Simulation summary

[r2SCAN+rVV10] Ca/Ta co-doped tetragonal ZrO2 (P42/nmc) with 6.25% Ca and 12.5% Ta on the cation sites, σ = 0, single SQS configuration, Zr26Ta4Ca2O64: density = 6.476 g/cm^3
[rev-vdW-DF2] solid Cr(C6H7N)(CO)3 (C6H7N has SMILES Nc1ccccc1), molecular crystal, sp. gr. P-1, Z(primitive) = 2: density = 1.701 g/cm^3, lowest optical phonon frequency at Γ = 39 cm⁻¹
[DFT-PBEsol] Ni3Al [Pm-3m], randomly placed interstitial O atoms, 12.0 per 100 lattice sites, begun with parallel moments: density = 7.36 g/cm^3, ΔV/V_0 vs. the defect-free crystal with equal site count (uncertainty ≥ 0.5 percentage points) = 9.2 %
[DFT-PBEsol] Cu [Fm-3m], randomly distributed Co_Cu substitutional defects, concentration of 12.0 per 100 lattice sites, magnetic moments initialized parallel (remark: from only two cells): density = 9.36 g/cm^3, ΔV/V_0 vs. the defect-free crystal with equal site count (uncertainty ≥ 0.5 percentage points) = -0.8 %
[rev-vdW-DF2] solid Ca(C11H21N2)2 (C11H21N2 has SMILES CC(=CC(C)=NC(C)C)[N-]C(C)C), molecular crystal, space group C2/c, 6 formula units per primitive cell: density = 1.132 g/cm^3, unit-cell length along the unique axis = 8.996 Å
[rev-vdW-DF2] Sc(C17H29)(C8H8)(cr), molecular crystal, SG P21/c, 4 f.u./primitive cell, hypothetical packing modeled on the Y analog: density = 1.196 g/cm^3, unit-cell length along the unique axis = 21.252 Å
[r2SCAN+rVV10] Hf0.5Zr0.5O2:(Al,V) in the polar Pca2₁ phase, on 9.38% and 9.38% of cation sites respectively, σ = 0, single SQS configuration, Hf13Zr13Al3V3O64: density = 7.487 g/cm^3, effective frequency of the polar phonons = 222 cm⁻¹
[DFT-PBEsol] CoSi2 [Fm-3m], randomly distributed Pd_Co substitutional defects, Co-site fraction 36%, overall site fraction 12.1/100: density = 5.40 g/cm^3, ΔV/V_0 vs. the defect-free crystal with equal site count (uncertainty ≥ 0.5 percentage points) = 8.5 %